Calculated properties

rhombohedral In3Ga4Sb7 [R3m, rhombohedral]
functional: DFT-LDA
computed band gap: 0.0 eV

hexagonal LaZnSi [P-6m2, hexagonal]
functional: hybrid DFT (HSE06)
volume: 23 Å³ per atom

tetragonal Al5P4Sb [I-4, tetragonal]
functional: evGW0@r2SCAN
computed band gap: 2.2 eV

ScBa2TaO6 [Amm2]
functional: PET-MAD-S 1.6+D3(BJ) (machine-learned potential)
remark: without LO-TO splitting
highest zone-center phonon frequency: 741 cm⁻¹

trigonal V6CN2 [P-31m, trigonal], in the unit cell of Ta6CN2
functional: HISS+SOC
density of states within about 0.2 eV of the Fermi level: 0.358 states/eV per atom

trigonal LaPtAsO6 [P312, trigonal]
functional: DFT (PBEsol)
remark: without LO-TO splitting
highest zone-center phonon frequency: 700 cm⁻¹

hcp Pd [P63/mmc]
functional: DFT-LDA
remark: without LO-TO splitting
highest zone-center phonon frequency: 232 cm⁻¹

cubic ScRuNiIn [F-43m, cubic]
functional: PET-OMat-S (machine-learned potential)
lowest optical phonon at the zone centre (negative if imaginary): 159.2 cm⁻¹

TaPtRhZn [I-4m2]
functional: r2SCAN+rVV10
formation energy: -0.7 eV per atom

RbLiWO4 [I-4]
functional: DFT (PBEsol)
lowest optical phonon at the zone centre (negative if imaginary): 65.34 cm⁻¹
mean electronic relative permittivity: 2.563
long-wavelength refractive index (mean over directions): 1.601
birefringence (extraordinary less ordinary index): 0.005

2H-YCuO2 [P63/mmc, hexagonal], uniaxial strain ε = -0.8% along [0001]
functional: r2SCAN+D3(BJ)-ATM
static dielectric constant: 10

tetragonal lithium zinc arsenide (LiZnAs) [P4/nmm, tetragonal]
functional: DFT-LDA
volume: 16 Å³ per atom